Calculated properties

We ran PBE0-D3(BJ) on gaseous BiMe2(NEt2) and found that its Bi-C bond distance, center to ligand is 2.245 Å, its Bi-N bond distance, center to ligand is 2.179 Å, its intrinsic atomic orbital charge on the central Bi is 0.82 e and its q(Bi) of the central atom from Bader analysis is 1.10 e. When gaseous BiPh2⁻ (singlet, anion of: diphenylbismuth) is calculated with ωB97X-D3(BJ), the distance from central Bi to ligand C is 2.249 Å and the C–Bi–C valence angle is 94 °.